{"compound": "YbPtIn2", "space_group": "Cmcm", "method": "GGA-PBE", "mean atomic volume [Å3/atom]": 22.9}
{"compound": "Y-Mg-Cu compound YMgCu", "space_group": "#189", "method": "GGA-PBE", "mean atomic volume [Å3/atom]": 21.5}
{"compound": "double perovskite RuYbSr2O6", "method": "r²SCAN", "mean atomic volume [Å3/atom]": 13.4}
{"compound": "cesium copper lead germanide (Cs3CuPb2Ge2)", "space_group": "#59", "method": "r2SCAN+rVV10", "mean atomic volume [Å3/atom]": 37.8}
{"compound": "Mg2ScCl7", "space_group": "C2/m", "method": "r2SCAN+rVV10", "mean atomic volume [Å3/atom]": 23.5}
{"compound": "titanium tungsten carbide (TiW4C5)", "space_group": "#166", "system": "ISPIN = 1", "method": "r²SCAN", "mean atomic volume [Å3/atom]": 10.2}
{"compound": "Cs2Mo6Te3S3", "space_group": "P-62m", "method": "r2SCAN+rVV10", "mean atomic volume [Å3/atom]": 26.2}
{"compound": "PbYCuS3", "space_group": "Pnma", "method": "r²SCAN", "mean atomic volume [Å3/atom]": 21.8}